Simulation summary

MACE-MPA-0 (machine-learned potential) predicts that SrPd2As2 [P4/nmm] has a formation energy of -0.8 eV per atom.
Stillinger-Weber (force field) predicts that Cd7S5Se2 [No. 160] (-4.5% biaxial strain in the (0001) plane) has an energy relative to the unstrained cell of 45.27 meV/atom and a mean in-plane stress, positive in tension of -6.579 GPa.
vdW-DF2 gives ordered AlP0.25As0.5Sb0.25 [No. 38] a calculated smallest direct gap of 0.625 eV.
DFT-HSE06 predicts that CdMnSSe [No. 156] (spins alternating (0001) planes) has a net magnetic moment of 0.0 μB per atom.
r2SCAN+rVV10 gives AlB7N8 [Fmm2] (remark: doubtful) a hole mass (harmonic mean over directions) of 1.297 m_e.
PET-OMat-S (machine-learned potential) predicts that TaNiSi2 [I4/mmm] has a lowest optical phonon at the zone centre (negative if imaginary) of -140.8 cm⁻¹.
DFT-PBE predicts that PtHg2GaPb2 [No. 166] (+1.5% shear strain between [0001] and [11-20]) has a mean distance to the nearest neighbour of 2.916 Å, a shortest distance from Hg to its first shell of neighbours of 2.920 Å and a longest distance from Hg to its first shell of neighbours of 3.492 Å.
PBE0 predicts that orthorhombic FeS2 (+1.6% uniaxial strain along [001], other dimensions held) has a calculated smallest direct gap of 3.355 eV.
DFT-PBEsol predicts that marcasite-type RuSb2 (+1% biaxial strain in the (001) plane) (remark: without LO-TO splitting) has a highest zone-center phonon frequency of 238 cm⁻¹.
CHGNet 0.3.0 (machine-learned potential) predicts that CoNi3Al4 [R-3m] (-1.5% biaxial strain in the (0001) plane) has an energy relative to the unstrained cell of 4.205 meV/atom and a mean in-plane stress, positive in tension of -3.769 GPa.
DFT-PBEsol predicts that RuNiGeSi [No. 31] (-1% uniaxial strain along [100]) has a volume of 13 Å³ per atom.
DFT-PBE predicts that PbSiC2 [No. 156] has a formation energy of 0.8 eV per atom.
DFT-PBE gives TiSiC2 [No. 186] (remark: doubtful) a mean electronic relative permittivity of 14.65 and a long-wavelength refractive index (mean over directions) of 3.828.
DFT-PBEsol gives Mo [P63/mmc] a density of states within about 0.2 eV of the Fermi level of 1.300 states/eV per atom, a mean Fermi velocity of 5.182 10⁵ m/s and an energy relative to the bcc structure of 435.8 meV/atom.
PET-OMat-S (machine-learned potential) predicts that ordered Ge0.2Si0.8C [No. 156] has a bulk modulus of 200 GPa.
DFT-PBE gives In2B2N3As [No. 8] (at 5 GPa) a longest distance from As to its first shell of neighbours of 2.132 Å and a change in volume of -3.901 %.
SevenNet-l3i5 (machine-learned potential) predicts that Li4CaN2 [No. 141] (+1.2% biaxial strain in the (001) plane) has an energy relative to the unstrained cell of 1.486 meV/atom and a mean in-plane stress, positive in tension of 1.487 GPa.
DFT-r2SCAN predicts that rock-salt SnP [No. 225] (-4.5% uniaxial strain along [001]) has a lowest optical phonon at the zone centre (negative if imaginary) of 36.76 cm⁻¹.
DFT (LDA) gives CoSi [No. 225] a calculated band gap of 0.0 eV.
DFT-r2SCAN predicts that rock-salt CsBr [No. 225] (-3% biaxial strain in the (001) plane) has a volume of 46 Å³ per atom.
PBEsol0 predicts that BaLaBiI8 [No. 5] has a calculated band gap of 2.5 eV.
PET-OMat-S (machine-learned potential) gives L12 TaIr3 [Pm-3m] a bulk modulus of 308 GPa.
rev-vdW-DF2 gives ReTe2 [No. 194] a density of states within about 0.2 eV of the Fermi level of 0.893 states/eV per atom and an energy relative to the R3m structure of 0.19 meV/atom.
DFT-PBE predicts that Y3Ti3Al2C2 [P4mm] has a lattice constant a of 4.535 Å, a lattice constant c of 9.126 Å, a density of 4.319 g/cm³, a mean distance to the nearest neighbour of 2.361 Å, a shortest distance from Y to its first shell of neighbours of 2.277 Å and a longest distance from Y to its first shell of neighbours of 2.308 Å.